Simulation summary

| Crystal | Symmetry | Case | Theory | Remark | Result |
|---|---|---|---|---|---|
| Ba4PtO6 | R-3c | In substituting for Pt, 1 in 4 | r²SCANh | doubtful: the moment doesn't fit the electron count, so bands are partly filled on this k-mesh | computed largest gap near EF 2.951 eV; computed occupied-unoccupied gap 0.000 eV; total spin moment ms of the cell 0.750 Bohr magnetons; largest atomic spin magnetic moment 0.118 Bohr magnetons |
| Ti-Ta compound TiTa5 | P21/m | (100)-oriented surface, 10.7 Å thin film | HISS | doubtful: it includes the strain energy of another functional's geometry | γ_surf 3.11 J/m2 |
| CoCu4 | - | (0001) film, about 10 Å thick ({111} on the underlying cubic axes), with Fe for the outermost Cu | hybrid DFT (HSE06) | - | WF 4.70 eV |
| iron palladium aluminum boride Fe2PdAl2B2 | Cmmm | neutral boron monovacancy, 35-atom supercell, referenced to the pure elements | DFT (PBEsol) | - | defect formation enthalpy ΔHf 0.53 eV |
| Cd3Zn2Te5 | Cm | - | DFT (PBEsol) | - | electron effective mass m* 0.06 m₀ |
| chromium silver sulfide Cr2AgS4 | C2/m | (001)-oriented surface, 15.8 Å thin film | HSE12 | - | net magnetic moment μ 0.71 μB per atom |
| Mg2SeI2 | P-3m1 | 2D sheet, number of layers: 3 | HSE06+D3 | - | computed minimum direct energy gap 3.921 eV |
| Ba-Mg-Zn compound BaMg6Zn4 | P-6m2 | neutral magnesium-on-zinc antisite (8-fold site), 33-atom supercell, referenced to the pure elements | hybrid DFT (HSE06) | doubtful: it includes the strain energy of another functional's geometry | defect formation enthalpy ΔHf 0.52 eV |
| Au-Cu compound AuCu | I41/amd | (100)-oriented surface, 11.3 Å thin film | DFT (r2SCAN) | - | ⟨dNN⟩ 2.634 Å; slab thickness between the outermost nuclei 9.531 Å; shortest interatomic distance d_min 2.585 Å |
| Hf6PtSe2 | P-62m | - | DFT (r2SCAN) | - | cell length a 7.458 Å; c lattice constant 3.635 Å; theoretical density 13.51 g/cm3; ⟨dNN⟩ 2.764 Å; shortest interatomic distance d_min 2.646 Å |
| AlGa3P4S12Se4 | P1 | - | hybrid DFT (HSE06) | - | computed bandgap 3.15 eV |
| hafnium gold arsenide Hf6AuAs2 | P-62m | (10-10)-oriented surface, 6.4 Å thin film | MACE-MPA-0 (machine-learned potential) | - | γ_surf 1.42 J/m2 |
| In2SeS | Pmn21 | (110)-oriented surface, 7.6 Å thin film | r²SCAN+D4 | - | γ_surf 0.42 J/m2 |
| TaSn3S6Se2 | - | neutral sulfur monovacancy (site 6 of 6) in a sheet, 36-atom supercell | DFT (PBEsol) | - | DOS within ~0.4 eV of EF 0.274 states/eV per atom |
| Sr-In-Bi compound SrIn2Bi | Pmmn | (100)-oriented surface, 4.9 Å thin film | hybrid DFT (HSE06) | - | WF 3.94 eV |
| KLaHfZrO6 | Cm | - | DFT (r2SCAN) | - | mean Zr–neighbor distance (5 nearest neighbors) 2.056 Å; mean Hf–neighbor distance (5 nearest neighbors) 2.031 Å |
| W-Cr-Mn compound WCrMn4 | F-43m | - | hybrid DFT (HSE06) | - | DOS within ~0.4 eV of EF 0.894 states/eV per atom |
| manganese silicide MnSi2 | I4/mmm | (001)-oriented surface, 11.0 Å thin film | LDA (VWN) | - | DOS within ~0.2 eV of EF 0.655 states/eV per atom; spin polarization around the Fermi energy 29.00 %; largest atomic spin magnetic moment 0.858 Bohr magnetons |
| BiIn2Sb3Te9 | Cm | - | HSE06+D3 | - | computed bandgap 0.28 eV |
| barium calcium nickel silicide BaCaNi2Si2 | P4mm | potassium incorporated on the barium sublattice, 1-in-4 replacement | hybrid DFT (HSE06) | - | DOS within ~0.4 eV of EF 0.510 states/eV per atom |
| AlSCl | P21/m | neutral chlorine monovacancy, 48-atom supercell | r²SCAN+D3(BJ) | - | mean outward relaxation of the nearest neighbours around the defect -0.119 Å; largest displacement of a host atom 0.119 Å |
| lithium copper arsenide Li2CuAs | P-3m1 | neutral copper monovacancy, 32-atom supercell, referenced to the pure elements | PET-MAD-S 1.6 (machine-learned potential) | - | defect formation enthalpy ΔHf 0.39 eV |
| AcScTeO6 | P312 | (11-20)-oriented surface, 10.7 Å thin film | HISS | - | computed bandgap 4.95 eV |
| Sr2Bi2O2Se3 | C2/m | As substituting for Se (10-fold site), 1 in 9 | DFT (r2SCAN) | - | energy of substitution 2.08 eV |
| potassium gold silver oxide K2AuAgO4 | Amm2 | (010)-oriented surface, 10.7 Å thin film | r²SCAN+D3(BJ)-ATM | - | ionization energy 4.07 eV |
| FeCoPt | Cmcm | - | DFT (r2SCAN) | - | net magnetic moment μ 1.72 μB per atom |
| potassium aluminum fluoride K2AlF6 | - | film with its surfaces parallel to the (10-10) planes, with a thickness of about 10 Å, orientation given in the ordered crystal's own axes | WC | doubtful | WF 7.35 eV |
| FeCo5 | P-3m1 | (10-10) surface, 6.8 Å film | DFT (PBEsol) | doubtful: the cells may differ in a second way, such as a distortion that only some of them made, so their differences needn't come from the stated change | net magnetic moment μ 1.78 μB per atom |
| Ir-Rh compound IrRh | P4/mmm | neutral interstitial boron atom, 32-atom supercell | OFR2 | - | DOS within ~0.4 eV of EF 1.155 states/eV per atom |
| Fe-Pt-Pd compound Fe3PtPd2 | Pmmm | - | EAM (force field) | - | wavenumber of the lowest-lying optical phonon at the Brillouin zone centre (negative if imaginary) 64.19 cm^-1 |
| scandium titanium vanadium oxide ScTi2VO6 | R3 | neutral titanium-on-scandium antisite, 40-atom supercell | hybrid DFT (HSE06) | doubtful | total spin moment ms of the cell 7 Bohr magnetons; largest atomic spin magnetic moment 2.467 Bohr magnetons |
| platinum vanadium telluride PtV2Te6 | - | 2D sheet | TM | - | DOS within ~0.4 eV of EF 0.507 states/eV per atom; spin polarization around the Fermi energy 40.16 %; largest atomic spin magnetic moment 1.426 Bohr magnetons |